Calculated properties

We ran ωB97X-D3(BJ) on the gas-phase oxidative addition Ru(PhEt) + SiH2Cl2 → Ru(SiH2Cl)(PhEt)Cl (PhEt: ethylbenzene) and found that its Hirshfeld charge on the Ru in the product is 0.25 e.

When the gas-phase oxidative addition Ru(chd)(CO)2 + H2O → RuH(chd)(OH)(CO)2 (chd: 1,3-cyclohexadiene) is calculated with ωB97X-V (remark: a species has a lower, rearranged form), the Hirshfeld charge on the Ru in the product is 0.32 e.

When the gas-phase reaction Ru(C6H6) + Si(NH2)4 → RuH(NHSi(NH2)3)(C6H6) (second reactant: a molecular model of an amino group; surface modeled: silicon nitride) is calculated with ωB97X-D3(BJ) (remark: the new group bends back onto the metal, which a surface may not allow), the Hirshfeld charge on the Ru in the product is 0.34 e.

We ran ωB97X-D3(BJ) on the gas-phase oxidative addition of SiH4 to Ru(CH2CHCHCH2)(CO)2 to form RuH(CH2CHCHCH2)(SiH3)(CO)2 (remark: the bond is only partly broken in the product) and found that its Hirshfeld charge on the Ru in the product is 0.26 e.

When the gas-phase reaction Ru(tmm)(CO)2 + Si(CH3)(OSiH3)3 → Ru(Si(OSiH3)3)(CH3)(tmm)(CO)2 (second reactant: a molecular model of a methyl; surface modeled: a low-k organosilicate; tmm: trimethylenemethane) is calculated with ωB97X-D3(BJ), the Hirshfeld charge on the Ru in the product is 0.33 e.

We ran ωB97X-D3(BJ) on the gas-phase oxidative addition Ru(cymene) + NH3 → RuH(cymene)(NH2) (cymene: p-cymene) and found that its Hirshfeld charge on the Ru in the product is 0.30 e.

We ran ωB97X-D3(BJ) on the gas-phase reaction Ru(C2H5)Cp(CO) + C6H5OH → RuH(OC6H5)(C2H5)Cp(CO) (second reactant: a molecular model of a phenolic hydroxyl; surface modeled: an oxidised carbon mask, or a resist) (remark: a species has a lower, rearranged form) and found that its Hirshfeld charge on the Ru in the product is 0.44 e.